Computed values

r2SCAN+D3(BJ) run on F5 Pd1 (C2/c), neutral V_Pd defect, 36-atom simulation cell finished: density of states within about 0.4 eV of the Fermi level = 0.844 states/eV per atom
PBEsol run on Mn6FeCo3Ge6 (P312) finished: volume = 12.5 Å³/atom
HSE06 run on Al2 Au2 Y1 (I4/mmm), (100) slab, film thickness 4.1 Å (remark: doubtful: it includes the strain energy of another functional's geometry) finished: surface energy = 1.40 J/m2
rVV10 run on V3Au2 (I4/mmm), neutral V vacancy (8-fold site), 25-atom cell, Au-rich finished: formation energy = 2.31 eV